1. antiparallel HfS2/H-MoTe2 heterobilayer with AbA AcB stacking (HfS2 on top), sites lettered from the bottom, anions in capitals, strained to a common lattice: LDA (remark: not checked against measurements; rough, as the gap is nearly or fully closed) ΔE relative to AbA BaC stacking 63.92 meV per unit cell, perpendicular distance between facing atomic planes of neighbouring layers 3.693 Å, change in electrostatic potential from the bottom vacuum to the top vacuum -363.2 mV
2. antiparallel SnS2/H-MoTe2 heterobilayer with AbA AcB stacking (SnS2 on top), sites lettered from the bottom, anions in capitals, strained to a common lattice: HSE06-D3(BJ) on r²SCAN+rVV10 geometries (remark: not checked against measurements; sensitive to the layer spacing, which this method didn't relax) ΔE relative to AbA BaC stacking 148.63 meV per unit cell